Calculated properties

one CO₂ molecule on free-standing monolayer hexagonal BN with a 13-atom nanopore (the three rings meeting at one B) whose 9 rim atoms each bear a single H, at the top of the permeation barrier / r2SCAN+rVV10 / longest C-O bond length in the molecule: 1.169 Å / enlargement of the opening, measured as the mean in-plane movement of the guest's nearest neighbours away from it: 0.03 Å / largest atomic shift in the 2D host lattice: 0.33 Å / energy penalty for distortion of the host sheet: 0.03 eV / total spin moment Ms: 0.00 μB